HfGeO4 (P4/nbm) by DFT (PBEsol) → lowest zone-center optical phonon frequency (negative if imaginary) 124.0 cm⁻¹
Pb2Pt (I4/mcm) by PET-OMat-S (machine-learned potential) → volume per atom 24.5 Å³/atom
Ge2Si2TaV (C2) by SevenNet-0 (machine-learned potential) → enthalpy of formation -0.32 eV atom⁻¹
ordered Ga0.5Al0.5P (P-4m2) by PET-OMAD-S+D3(BJ) (machine-learned potential) → modulus of rigidity (Hill average) 43.58 GPa, VRH-averaged elastic modulus E 111.8 GPa, C11 154.1 GPa, C12 36.96 GPa, C13 66.67 GPa, C33 124.4 GPa